{"compound": "zinc blende AlN", "method": "DD-r²SCANH", "calculated band gap [eV]": 5.46, "experimental value": "band gap = 5.34 eV (zinc blende, indirect)"}
{"compound": "CaAuLi", "space_group": "No. 44", "method": "r2SCAN", "energy of formation [eV/atom]": -0.55}
{"compound": "MgYCu₂", "space_group": "No. 194", "method": "LDA", "energy of formation [eV/atom]": -0.22}
{"compound": "1T-SnSSe", "system": "+1% [11-20] uniaxial strain", "method": "DD-r²SCANH", "calculated smallest direct gap [eV]": 2.331}
{"compound": "TiSTe", "space_group": "No. 166", "method": "HSE06+D3(BJ)", "density of states within about 0.2 eV of the Fermi level [states/eV per atom]": 0.243, "shear modulus (Hill average) [GPa]": 28.71, "Young's modulus (Hill average) [GPa]": 70.56, "elastic constant C11 [GPa]": 109.6, "elastic constant C12 [GPa]": 28.16, "elastic constant C13 [GPa]": 15.88}
{"compound": "Mg2Cd3HgS6", "space_group": "P3m1", "method": "r2SCAN", "density [g/cm³]": 4.386, "mean distance to the nearest neighbour [Å]": 2.499, "lattice constant a [Å]": 4.114, "lattice constant c [Å]": 20.11, "mean distance from the S site to its 4 nearest neighbours [Å]": 2.519}
{"compound": "ZrNb₂Pt", "space_group": "No. 131", "method": "PBEsol", "bulk modulus [GPa]": 197}
{"compound": "Zr₂NbTiSi₄", "space_group": "No. 6", "method": "HISS+SOC", "calculated band gap [eV]": 0.00}
{"compound": "Sc2Al3N5", "space_group": "Imm2", "method": "r2SCAN", "remark": "doubtful", "hole mass (harmonic mean over directions) [m_e]": 4.304}
{"compound": "Ti₂V₂NiZn", "space_group": "No. 119", "method": "PBEsol", "energy of formation [eV/atom]": -0.08}
{"compound": "AgHg2InSe2S2", "space_group": "Cm", "method": "TPSS", "remark": "doubtful: it includes the strain energy of another functional's geometry", "energy of formation [eV/atom]": -0.23}
{"compound": "CaAuSi₂", "space_group": "No. 194", "method": "PBEsol", "remark": "without LO-TO splitting", "top optical phonon [cm-1]": 278}
{"compound": "SiGe", "space_group": "I212121", "method": "HSE06", "calculated band gap [eV]": 1.00, "experimental value": "Si0.5Ge0.5 (alloy, amorphous): optical gap = 1.43 eV (film, hydrogenated a-Si,Ge:H, about 50 at.% Ge, magnetron sputtered, Tauc plot)"}
{"compound": "ZrInSn2", "space_group": "P4/mmm", "method": "r²SCAN-L", "density of states within about 0.2 eV of the Fermi level [states/eV per atom]": 0.712, "mean Fermi velocity [10⁵ m/s]": 5.491}
{"compound": "LaY₂LuO₆", "space_group": "No. 156", "system": "(0001)-plane biaxial strain: -0.5%", "method": "r2SCAN", "strain normal to the (0001) plane [%]": 0.586}
{"compound": "Li4NiZn3", "space_group": "P4/mmm", "method": "r2SCAN", "density of states within about 0.2 eV of the Fermi level [states/eV per atom]": 0.377}